We ran ωB97M-V//ωB97X-D3(BJ) on the gas-phase dissociation nHexNH2⁺ → CH3CH2CH2CH2CH2CH2NH + H⁺ (parent molecule: hexylamine) (remark: not checked against measurements) and found that its dissociation energy at 0 K is 9.14 eV. We ran ωB97M-V//ωB97X-D3(BJ) on the unimolecular decomposition HfO(OH)⁻ → OH + HfO⁻ in vacuum (remark: not checked against measurements) and found that its dissociation energy at 0 K is 5.68 eV. When the dissociation of gaseous SiH2(OH)2⁺ into SiH(OH)2 and H⁺ is calculated with ωB97M-V//ωB97X-D3(BJ) (remark: not checked against measurements), the dissociation energy at 0 K is 6.94 eV. We ran ωB97M-V//ωB97X-D3(BJ) on PHCl2⁺ → PHCl⁺ + Cl (gas phase) (remark: not checked against measurements) and found that its dissociation energy at 0 K is 2.70 eV.